Calculated properties

K3Na3ScBr8 (space group R-3m) was studied in r²SCAN+rVV10, where its formation energy equals -1.83 eV/atom.
MnIn2Se3S (space group P1) was studied in r²SCAN+rVV10, where its formation energy equals -0.77 eV/atom.